First-principles data

With DFT (LDA), we obtain for ordered Al0.5Ga1.5O3 (Cm) an average volume per atom of 10.2 Å³/atom.
With DFT-PBE, we obtain for Li16Nb2N8O (R-3) a formation energy from the elements of -0.93 eV/atom.
Calculations on the (010) surface of LiCa4GaAs4 (Cm) (4.2 Å film) with HSE06@PBE yield an electron affinity (EA) of 3.20 eV.
Calculations on the (110) surface plane of CaF2-type cobalt disilicide (9.5 Å thick layer) with DFT-PBE yield a density of states within about 0.2 eV of the Fermi energy of 0.583 states/eV per atom.
Calculations on Co2Ir2C (P4/mmm) with DFT-r2SCAN (remark: doubtful: it includes the strain energy of another functional's geometry) yield a formation energy from the elements of 0.38 eV/atom.
Calculations on FeCoB2 (I-4m2) with AM05 yield a density of states within about 0.4 eV of the Fermi energy of 0.621 states/eV per atom, a spin polarisation in the vicinity of the Fermi level of -38.52 % and a largest atomic spin magnetic moment of 1.431 Bohr magnetons.
With DFT-PBE, we obtain for a neutral Ni vacancy in V2CoNiSi2 (R3m) (24-atom cell) a net magnetic moment of the simulation cell (spin only) of 0.004 Bohr magnetons and a largest atomic spin magnetic moment of 0.003 Bohr magnetons.
Calculations on a neutral vacancy on the O sublattice (site 3 of 3) in niobia (Nb2O5) (Pbam) (28 atoms/cell) with DFT-r2SCAN yield a mean outward displacement of first-shell atoms from the defect site of 0.526 Å and a maximum change in position of a host atom of 0.529 Å.
With DFT-r2SCAN, we obtain for Fe3Co2Ni (P4/mmm) (at a (001) biaxial strain of -3%) a density of states within about 0.4 eV of the Fermi energy of 0.718 states/eV per atom, a spin polarisation in the vicinity of the Fermi level of -63.01 % and a largest atomic spin magnetic moment of 3.050 Bohr magnetons.
Calculations on the (11-20) surface plane of Li2TaNbO6 (R-3) (7.8 Å thick layer) with WC yield a VBM depth below vacuum of 6.87 eV.
Calculations on a neutral C interstitial in AlCu (R-3m) (32 atoms/cell) with DFT-PBE yield a density of states within about 0.4 eV of the Fermi energy of 0.320 states/eV per atom.
With AM05, we obtain for KNiS2 (C2/c) a density of states within about 0.2 eV of the Fermi energy of 0.663 states/eV per atom.
Calculations on Mg4AsBrCl4 (Amm2) with DFT-HSE06 (remark: doubtful: it includes the strain energy of another functional's geometry) yield a formation energy referenced to the P-62m phases of Mg4AsCl5 and Mg4AsBr5 of 1.906 meV atom⁻¹.
Measurements on Sr2MgSi2O7 (P-421m) find a formation enthalpy of -921.74 kcal/mol, or -3.3309 eV/atom (298 K). Calculations on Sr-åkermanite (Sr2MgSi2O7) (P-421m) with DFT-r2SCAN yield a formation energy from the elements of -3.29 eV/atom.
With HSE06+D3(BJ)-ATM, we obtain for Si incorporated on the Al sublattice in LaYAl2O6 (R32) (1 out of 8) (remark: doubtful) a net magnetic moment of the simulation cell (spin only) of 0.250 Bohr magnetons and a largest atomic spin magnetic moment of 0.015 Bohr magnetons.
With DFT (LDA), we obtain for the (110) surface plane of germanium diselenide (GeSe2) (I-42d) (12.8 Å thick layer) a VBM depth below vacuum of 6.20 eV.